DFT results

At the r2SCAN+rVV10 level, regular Zn-O bonding site near the all-amorphous interface of SiO2 on InGaZnO4 (0.6 Å into the amorphous SiO2 from interface 1, total charge 0, reaction: among the atoms of Zn-O + NH3, a step that breaks In-O, In-O, Zn-O, Zn-O, Zn-O, Si-N and N-H and forms In-O, Zn-N, Zn-O, Zn-N and O-H) (remark: one path at one site in one model; may include a change elsewhere in the stack; not checked against measurements) shows an energy of the initial state relative to the neutral site alone and NH3 in the gas of -0.94 eV and an energy of the final state relative to the neutral site alone and NH3 in the gas of 1.36 eV.
According to transition-state theory on rev-vdW-DF2//r2SCAN+rVV10, the reaction [C6H6N]* + GaMe3 → Me* + [C6H6N]GaMe2 (GaMe3 = trimethylgallium) at a full inhibitor layer of aniline (bound by aniline + OH* → C6H6N* + H2O; 4.5 per nm²), less one molecule per cell, on amorphous Al2O3 with 7.2 OH per nm² (1.11 nm² cell, gas at 10 Pa) (remark: not checked against measurements; an unconfirmed saddle; one patch of a glass that a learned potential made; the slab has a lower form; with estimated vibrations) has a log10 of the net rate per site in s⁻¹, ignoring competing reactions (150 °C) of -9.8, a log10 of the net rate per site in s⁻¹, ignoring competing reactions (250 °C) of -8.6 and a log10 of the net rate per site in s⁻¹, ignoring competing reactions (350 °C) of -7.7.
According to optB88-vdW//rev-vdW-DF2, C2* on O-precovered Ru(0001), 13.8 O nm⁻² (periodic surface cell of 1.02 square nanometres) (remark: the same calculation in rev-vdW-DF2 missed its lab check on clean surfaces) has a formation energy (against CH4(g) and H2(g)) of 6.77 eV and a change in adsorption energy from the clean surface (positive if weaker) of 3.73 eV.
According to HSE06-D3(BJ)//r2SCAN+rVV10, the etch step F2(g) → F (on a further Ge) + F (on its neighbour Ge and a further Ge), with the surface's Ge-Ge parted (the first reaction of F2 near the Si-Ge back bond of (*Ge)2SiF2; once the site has reacted with 1 F2) on Si0.5Ge0.5(100) 2×1 with a single F bonded to each dimer atom (at a site where one Ge atom starts bonded to Si at 2.37, Ge at 2.43, Ge at 2.44, Ge at 2.44 Å, 1.22 nm² cell) (remark: r2SCAN+rVV10 missed its lab check on barriers; another bond may react more easily; one random arrangement of the alloy) has an activation barrier (from the adsorbed state) of 0.08 eV, a transition-state energy (relative to the separated reactants) of 0.04 eV, a reverse barrier of 4.32 eV and an overall barrier (largest rise from any state to a later one) of 0.08 eV.
At the r2SCAN+rVV10 level, the reaction O-Hf(NMe2)3* + H2O → O-Hf(NMe2)2(OH)* + HNMe2 (co-reactant's ligand exchange; following O-H* + Hf(NMe2)4 → O-Hf(NMe2)3* + HNMe2; the grafted Hf is bonded to one O and one OH of the surface) on amorphous InGaZnO4 with 6.9 OH per nm² (1.16 nm² cell) (remark: one patch of a glass that a learned potential made; other bonds change too) shows a length of the new Hf-O bond in the product of 2.04 Å and a length of the new H-O bond in the product of 0.96 Å.
According to r2SCAN, Be on Si's site in 4H-SiC (P63mc) (on the 2b site with 4 C neighbours at a mean 1.89 Å) has a distance from the Be atom to its nearest neighbour, C (charge -1) of 1.84 Å and a displacement of the Be atom from the lattice site (charge -1) of 0.18 Å.
According to optB88-vdW//rev-vdW-DF2, the reaction H2* → 2 H* on Ir(111) precovered with 2.5 (MeCp) per nm² (1.61 nm² cell) (remark: the same calculation in rev-vdW-DF2 missed its lab check on clean surfaces' barriers; the saddle is mainly another motion than the bond's breaking) has an activation barrier from the adsorbed reactant of 0.41 eV, a reverse activation barrier from the separately adsorbed products of 1.11 eV and an energy of the transition state relative to the gas-phase reactant of 0.32 eV.
According to rev-vdW-DF2, the reaction Mo((CH3)3CN)2(N(CH3)2)2* + H* → Mo((CH3)3CN)2(N(CH3)2)* + HN(CH3)2* on Mo(110) precovered with 4.6 H per nm² (periodic surface cell of 1.75 square nanometres) (remark: this method missed its lab check on clean surfaces' barriers; the barrier may be too low, as DFT didn't follow the whole path; DFT didn't follow the whole path) has an activation barrier from the separately adsorbed reactants of 1.56 eV.
At the r2SCAN + a wind-force scattering model level, the vacancy-mediated Si self-diffusion jump in ditantalum silicide (Ta2Si) (I4/mcm) (jump distance 2.53 Å, fractional displacement (0, 0, 0.5)) (remark: this method missed its lab check; the calculated sign isn't robust; its sign is often wrong in transition metals) shows an electron-wind coefficient K, the wind's effective charge times the resistivity (negative if pushed along the electron flow) (current along the jump) of 1 μΩ cm.
According to PBE0-D3(BJ)//ωB97X-D3(BJ), the gas-phase dissociative electron attachment e⁻ + Hf(NMe2)(OH)3 → Hf(OH)3⁻ + NMe2 (remark: not checked against measurements) has a thermochemical threshold energy at 0 K of 3.39 eV.
At the LC-ωPBE-D3(BJ)/SMD//B3LYP-D4 level, the splitting by F⁻, with water as the solvent, of the Ge–N bond in the Ge(OH)3-NH2 cluster used to model the oxidised surface of a nitride of germanium (3 extra explicit H2O, [etchant] = 1 M, associative pathway) (remark: this method missed its lab check; the change with temperature is unreliable) shows a log10 of the Eyring rate per bond in s⁻¹ (80 °C, 1 mol/L of etchant) of 4.4.
According to r2SCAN+rVV10, the etch reaction GaF3(s) + 3 Hhfac(g) → Ga(hfac)3(g) + 3 HF(g) of GaF3(s) (R-3c) has an overall reaction energy per atom removed of 1.33 eV.
At the ωB97X-D3(BJ) level, gaseous ZrCl3(OEt)⁻ (doublet, anion of: trichloro(ethoxo)zirconium) shows a Zr-Cl distance (center to ligand) of 2.456 Å, a Zr-O distance of 1.953 Å, a smallest Cl-Zr-Cl angle of 96 degrees, a largest Cl-Zr-Cl angle of 136 degrees, a smallest Cl-Zr-O angle of 97 degrees and a largest Cl-Zr-O angle of 137 degrees.
According to ωB97M-V//ωB97X-D3(BJ), the gas-phase dissociative electron attachment e⁻ + GeMeBr2 → GeBr2⁻ + CH3 (remark: not checked against measurements) has a thermochemical threshold energy at 0 K of -0.33 eV.
According to PBEsol, wurtzite AlN with Zn on 8.33% of the cation sites and Ti on 8.33% of the cation sites ((0001) film at -2% biaxial strain, one quasi-random Al40Zn4Ti4N48 cell) (remark: the same calculation in r2SCAN+rVV10 missed its lab check) has an electromechanical coupling kt² of 4.8 %.
At the HSE06//r2SCAN+rVV10 level, the reaction HF(g) → F(surface) + 1/2 H2(g) on bare AlN(10-10) following fluorine adsorption, 6.5 × 10¹⁴ cm⁻² F added (in-plane supercell area: 0.93 nm2) (remark: not checked against measurements; a rebuilt layer, which a real surface needn't reach) shows a mean reaction energy (from zero up to this coverage) of -1.35 eV.
According to rev-vdW-DF2 on r2SCAN+rVV10 geometries, one HF molecule in amorphous silicon oxycarbide with 9% C and no H (modelled as Si42C10O64) (at one cell's bottleneck, in a ring of 10 Si, 1 C and 9 O atoms, centred 2.41 Å from the nearest atom of the undisturbed glass, closest contact H to O 1.63 Å) (remark: not checked against measurements; the glass is a bond-switching model; for the intact gas, which may also react with the glass; one of the path's saddles is unconfirmed, so the barrier may be too low) has a barrier to permeation (highest point of the easiest path through the glass, relative to the free gas) of -0.10 eV and a barrier to diffusion (highest point of the easiest path through the glass, relative to the lowest site) of 0.42 eV.
At the rev-vdW-DF2 level, the reaction Nb(CH3)Cl* → Nb(CH3)* + Cl* on Si-terminated NbSi2(10-12) (remark: this method missed its lab check) shows an activation barrier from the adsorbed reactant of 0.77 eV.
At the PBEsol level, HfO2 (Pca2₁) doped with Ce at 6.25% of the cation sublattice ((111) thin film, in-plane biaxial strain -2%, one Hf30Ce2O64 quasirandom supercell, homogeneous ferroelectric switching along the Pbcm path in which O²⁻ penetrates the cation planes) (remark: not checked against measurements) shows a switching barrier of 147.0 meV per formula unit, an energy of the reversed state relative to the start, with the dopants left in place of 5.7 meV per formula unit and a spontaneous polarization (half the charge switched along c) of 67.7 μC/cm².
According to ωB97M-V//r2SCAN+rVV10, MoO2Cl2 adsorbed on Si(100)-(2×1) with one NH2 and one H per dimer, all NH2 on the same side of the row (undissociated, 0.85 molecules/nm²) (remark: not checked against measurements; at best metastable, as a reacted form is lower in r2SCAN+rVV10) has an adsorption energy (negative if bound) of -1.29 eV.
According to B3LYP-D4/C-PCM, the intermediate in the aqueous oxidation of the Si-Ge bond of SiHF2-GeH3 (a cluster model of SiGe) by H2O2 (3 further explicit waters, etchant at 1 mol/L, multistep oxidation; at this point: adduct) has a Si-Ge distance (bond to the leaving group) of 2.413 Å, a Si-O distance (new bond) of 1.834 Å and an angle between the new bond and the bond to the leaving group of 86 degrees.
At the HSE06 on r2SCAN geometries level, a Zn atom (bonded to 4 O; 2.46 Å from the defect) at an O vacancy (charge 0; the missing O was bonded to 1 In and 3 Zn; nearest metals Zn at 1.4 Å, Zn at 1.8 Å, In at 2.0 Å, Zn at 2.5 Å and Zn at 3.1 Å) in amorphous indium zinc oxide with an atomic In:Zn ratio of 1:3 (remark: such values missed their lab check; a learned potential made the glass; the structure isn't a minimum in HSE06; the sign means little, as η is near 1) shows a quadrupole coupling C_Q of ⁶⁷Zn of -15.3 MHz.
At the r2SCAN-D4/SMD//B3LYP-D4 level, the aqueous-phase reaction of HF plus HCl with the low-k SiCOH model cluster Si(CH3)(OH)2–OSiH3 that breaks the Si–O bond (reactants plus 3 explicit H2O, preformed etchant complex conc. 1 M, associative mechanism) (remark: this method missed its lab check) shows a Gibbs energy of the product complex relative to the separated reactants (25 °C) of 0.4 kJ/mol.
At the r2SCAN level, CsCl-type RhAl(110) under a thin melt-quenched Ru layer (layer of 32 atoms per nm², mean of 2 samples, 100 Å² surface cell) (remark: a learned potential made the layer) shows a mean Al-Ru bond length between added atoms and the substrate of 2.77 Å and a mean Rh-Ru bond length between added atoms and the substrate of 2.90 Å.
At the HSE06 level, interstitial H in monoclinic ZrO2 (P21/c) (net spin 1 μB at charge 0 and 0 μB at charge -1, in a metastable form at charge -1) (remark: one charge is never the lowest (negative U); a lower electronic state was found; such barriers missed their lab check, and real ones can be far lower) shows a classical capture barrier from the configuration-coordinate curves (electron capture at charge 0) of 0.11 eV and a Marcus capture barrier (electron capture at charge 0) of 0.12 eV.
According to RPBE//rev-vdW-DF2, the decomposition of adsorbed Ti(N(CH3)2)Cl2 to adsorbed TiCl2 and N(CH3)2 species on the N/Ti-terminated (100) surface of TiN (remark: this method puts whole depositions too far uphill) has a reaction energy (each species adsorbed separately) of 0.69 eV.
According to r2SCAN, Pca2_1 ZrO2:Nb with 12.5% Nb and 3.12% charge-compensating vacancies, both on the cation sublattice (zero stress, one Zr27Nb4O64 SQS supercell, coherent switching, oxygen moving across the cation planes, Pbcm pathway) (remark: not checked against measurements) has a switching barrier of 144.8 meV per formula unit, an energy of the reversed state relative to the start, with the dopants left in place of 0.7 meV per formula unit and a spontaneous polarization (half the charge switched along c) of 69.3 μC/cm².
At the PBE0-D3(BJ)//ωB97X-D3(BJ) level, the gas-phase dissociative ionization e⁻ + MnOCl → MnO + Cl⁺ + 2 e⁻ (remark: not checked against measurements) shows a thermochemical threshold energy at 0 K of 16.69 eV.
According to r2SCAN-D4//PBE0-D3(BJ), the gas-phase reaction SiH3OCH3 → SiH2OCH3 + H (remark: not checked against measurements) has a reaction enthalpy at 298 K of 367.1 kJ/mol.
According to HSE06 (relaxed in HSE06), a peroxide-type STH defect (q = +2) in a-InGaZnO (In/Ga/Zn = 1/3/6) (on atoms within a few Å of an O site at the top of the valence band, originally bonded to Zn at 1.95 Å, Zn at 1.96 Å, Zn at 2.04 Å, Zn at 2.06 Å, Fermi level at the conduction band minimum, against the perfect film) (remark: a learned potential made the glass; not checked against measurements, and a related check on crystals missed; one site in one model) has a formation energy (charge +2) of 4.36 eV.
According to r2SCAN, CeO2 (Fm-3m) (fluorite-type structure, in tension along [110], other stresses relaxed) has a true tensile stress (at 1% tensile strain) of 1.67 GPa, a true tensile stress (at 2.5% tensile strain) of 3.94 GPa, a true tensile stress (at 5% tensile strain) of 7.19 GPa, a true tensile stress (at 7.5% tensile strain) of 9.99 GPa, a true tensile stress (at 10% tensile strain) of 12.3 GPa and a true tensile stress (at 12.5% tensile strain) of 14.2 GPa.
According to B2GP-PLYP-D3(BJ)//ωB97X-D3(BJ), gas-phase Ir(O2CH)2⁺ production via e⁻ + Ir(O2CH)3 → Ir(O2CH)2⁺ + O2CH + 2e⁻ (remark: not checked against measurements) has a thermochemical threshold energy at 0 K of 12.25 eV.